Simulation summary

PET-OMat-S (machine-learned potential) predicts that tetragonal ordered AlSb0.5As0.5 (P-4m2) ((1,1) superlattice) has a Debye temperature ΘD from the average sound velocity of 320.9 K. LAK predicts that tetragonal BaLuTe2 (P4/mmm) has a volume per atom of 37.1 Å^3/atom.